Compound & System & Method & Remark & Weight of the assigned motion in the band [%] \\
\hline
amorphous InGaZnO4 with 6.9 OH per nm² & band of the wag of SiH2 bonded to two O (mixed with the antisymmetric Si-O stretch of O bonded to Ga and Si; one mode per cell) at the reacting site after the step O-H* + O-SiH2(NEt2)* → (O)2SiH2* + HNEt2 (earlier: SiH2(NEt2)2 binds at O-H and loses NEt2 as HNEt2), 1.2 nm² cell & r²SCAN+rVV10 & one small patch, and a learned potential made the glass; the product may have lower forms & 54 \\
α-cristobalite SiO2(101) with 4.9 single silanols per nm² & band of the rock of CH3 bonded to Si (the higher in wavenumber of 2 such; 4 modes per cell) at the reacting site after the step O-H* + SiMe3(NC4H8) → O-SiMe2(NC4H8)* + CH4, 1.6 nm² cell & r²SCAN+rVV10 & the product may have lower forms & 43 \\